Computed values

- ZrTiCl8 in P2: PBE+D3(BJ) formation energy -1.81 eV/atom
- RhCo in R-3m: PET-OMat-S (machine-learned potential) formation energy 0.07 eV/atom
- Y3ScCu4 in Im-3m: DFT-PBEsol formation energy -0.21 eV/atom
- cubic barium silicide: PBE+D3 (remark: doubtful: it includes the strain energy of another functional's geometry) formation energy -0.36 eV/atom [expt.: BaSi2 (Pnma): formation enthalpy = -36.6 kcal/mol, or -0.529 eV/atom (298 K)]
- sodium zinc antimonide in P4/nmm: PET-OMat-S (machine-learned potential) formation energy -0.30 eV/atom
- BCT-zinc monoxide: DFT-r2SCAN formation energy -1.60 eV/atom [expt.: ZnO (zincite, P63mc): formation enthalpy = -348.28 kJ/mol (298 K)]
- Zr2Sn2S4Te3Se, isolated sheet: DFT-PBEsol formation energy -0.73 eV/atom
- GaAlO3 in Cm: PBE+D3 (remark: doubtful: it includes the strain energy of another functional's geometry) formation energy -2.49 eV/atom
- Cs6TeSF2 in Fm-3m: RPBE formation energy -1.83 eV/atom
- FeBi2Se4 in R-3m: rev-vdW-DF2 formation energy -0.22 eV/atom
- Pd2GeSi in Pmn2_1: SevenNet-l3i5 (machine-learned potential) formation energy -0.50 eV/atom
- Cs2PbGeBr6 in I4/m: DFT-PBE formation energy -1.30 eV/atom
- SnSiGeO6 in P1: DFT-PBEsol formation energy -1.98 eV/atom
- Rb3BrI2 in P4/mmm: DFT-PBEsol formation energy -1.68 eV/atom
- Fe2Co3Ni3 in P4mm: DFT-PBE (remark: doubtful: it includes the strain energy of another functional's geometry) formation energy -0.04 eV/atom
- AlN in F-43m: DFT-r2SCAN (remark: doubtful: it includes the strain energy of another functional's geometry) formation energy -1.61 eV/atom [expt.: AlN (P63mc): formation enthalpy = -76.47 kcal/mol, or -1.658 eV/atom (single crystal, 298.15 K, direct nitridation calorimetry)]
- ScNbO4 in C2/c: DFT-r2SCAN formation energy -3.34 eV/atom
- HfTi2Ta2NbN6 in Pmm2: DFT (LDA) (remark: doubtful: it includes the strain energy of another functional's geometry) formation energy -1.74 eV/atom
- Cu4Cd2Sn2Te7S in Cm: PET-OMAD-S (machine-learned potential) formation energy -0.18 eV/atom
- hexagonal trisodium bismuthide in P6_3/mmc: DFT-r2SCAN formation energy -0.51 eV/atom [expt.: formation enthalpy = -0.4936 eV/atom]
- Zn6P3I2Cl, isolated sheet: PET-OMat-S+D3(BJ) (machine-learned potential) formation energy -0.33 eV/atom
- Ge2SiP3 in Cm: DFT (LDA) (remark: doubtful: it includes the strain energy of another functional's geometry) formation energy -0.04 eV/atom
- YLuAl2O6 in R32: DFT-PBE (remark: doubtful: it includes the strain energy of another functional's geometry) formation energy -3.28 eV/atom
- KLiBi2O6 in R32: DFT-r2SCAN (remark: doubtful: it includes the strain energy of another functional's geometry) formation energy -1.22 eV/atom